According to r2SCAN, NiCuGa4 (I4/mcm) (remark: metallic, and in good metals electrons carry most of the heat) has a bulk-to-shear modulus ratio of 3.70, a longitudinal elastic wave velocity (vl) of 4.42 km/s, a S-wave velocity VS of 1.97 km/s, an average speed of sound of 2.22 km/s, a θD of 271 K and a minimum phonon thermal conductivity of 0.78 W/(m K).